First-principles data

[PBE+rVV10L] MoIr (R-3m), neutral H interstitial, 32-atom cell, Ir-rich (remark: doubtful: it includes the strain energy of another functional's geometry): formation enthalpy = 0.49 eV
[DFT-PBE] HfTaNbC₃ (No. 107), neutral carbon vacancy (next to 1 Hf, 1 Nb and 4 Ta), 30-atom cell, chemical potentials of the pure elements: formation enthalpy = 0.46 eV
[PBEsol+D3(BJ)] LaBi2O4Cl (P4/mmm), neutral La-on-Bi antisite, 32-atom cell, from the pure elements (remark: doubtful: it includes the strain energy of another functional's geometry): formation enthalpy = -5.55 eV
[WC] wurtzite BN, neutral boron vacancy, (0001) biaxial strain ε = +1.5%, 48-atom cell, B-rich limit (remark: doubtful: it includes the strain energy of another functional's geometry): formation enthalpy = 7.93 eV
[SevenNet-l3i5 (machine-learned potential)] ordered Hf₀.₂₅Zr₀.₇₅O₂ (No. 121), neutral zirconium vacancy (8-fold site), 24-atom cell, chemical potentials of the pure elements: formation enthalpy = 15.58 eV
[DFT (LDA)] WMo₃S₃Te₅ (No. 8), neutral molybdenum vacancy (site 3 of 3), 24-atom cell, chemical potentials of the pure elements (remark: doubtful: it includes the strain energy of another functional's geometry): formation enthalpy = 4.59 eV
[DFT-PBEsol] NbW2C2N (P3m1), neutral N interstitial, 24-atom cell, from the pure elements (remark: doubtful: it includes the strain energy of another functional's geometry): formation enthalpy = 3.53 eV
[DFT-PBE] PtNiGeSi (No. 11), neutral platinum vacancy, 32-atom cell, chemical potentials of the pure elements: formation enthalpy = 1.99 eV
[DFT-PBE] Y₃AlN₄ (No. 215), neutral aluminum vacancy, 32-atom cell, chemical potentials of the pure elements (remark: doubtful: it includes the strain energy of another functional's geometry): formation enthalpy = 6.43 eV
[DFT-PBEsol] BaPbZr₂O₆ (No. 25), neutral oxygen vacancy (6-fold site), 30-atom cell, chemical potentials of the pure elements: formation enthalpy = 6.38 eV
[MACE-MPA-0 (machine-learned potential)] Cu₂O (No. 224), neutral copper vacancy, 24-atom cell, O-rich growth conditions: formation enthalpy = -0.65 eV
[DFT-PBEsol] L12 LuPd₃, neutral palladium on the lutetium site, 32-atom cell, Pd-rich growth conditions: formation enthalpy = 0.51 eV
[SCAN] HfTa2Si6 (C222), neutral Ta-on-Hf antisite, 36-atom cell, from the pure elements (remark: doubtful: it includes the strain energy of another functional's geometry): formation enthalpy = 0.29 eV
[rVV10] GeBiSb₃Te₇ (No. 156), neutral bismuth on the tellurium site (site 6 of 7), 36-atom cell, chemical potentials of the pure elements: formation enthalpy = 1.09 eV
[DFT-r2SCAN] ordered Ba₀.₅Sr₀.₅Al₄ (No. 12), neutral aluminum vacancy (site 3 of 3), 30-atom cell, chemical potentials of the pure elements (remark: doubtful: it includes the strain energy of another functional's geometry): formation enthalpy = 1.42 eV
[DFT-r2SCAN] ordered Ge₀.₅Si₀.₅O₂ (No. 65), neutral germanium on the silicon site, 48-atom cell, chemical potentials of the pure elements: formation enthalpy = 3.20 eV
[DFT-r2SCAN] ordered Ga₀.₅Al₀.₅Sb (No. 160), neutral antimony vacancy (next to 1 Al and 3 Ga), 28-atom cell, chemical potentials of the pure elements (remark: doubtful: it includes the strain energy of another functional's geometry): formation enthalpy = 3.58 eV
[DFT-PBEsol] IrO2 (P42/mnm), neutral O vacancy, 24-atom cell, O-rich: formation enthalpy = 3.59 eV
[DFT-PBEsol] Ta₃VO₁₀ (No. 81), neutral tantalum vacancy (6-fold site), 28-atom cell, chemical potentials of the pure elements: formation enthalpy = 18.11 eV
[DFT-PBE] rock-salt PbTe (Fm-3m), neutral Li interstitial, 32-atom cell, Te-rich (remark: doubtful: it includes the strain energy of another functional's geometry): formation enthalpy = -0.33 eV
[DFT-PBEsol] Ga₆N₅As (No. 156), neutral gallium vacancy (site 6 of 6), 36-atom cell, chemical potentials of the pure elements: formation enthalpy = -1.86 eV
[DFT-r2SCAN] B20 CoSi, neutral silicon on the cobalt site, 32-atom cell, Si-rich growth conditions: formation enthalpy = 2.68 eV
[SevenNet-l3i5+D3(BJ) (machine-learned potential)] BaCuB2O5 (C2), neutral H interstitial, 27-atom cell, from the pure elements: formation enthalpy = -0.64 eV
[DFT-PBE] ScTi₃N₄ (No. 221), neutral nitrogen self-interstitial, 32-atom cell, chemical potentials of the pure elements: formation enthalpy = 3.58 eV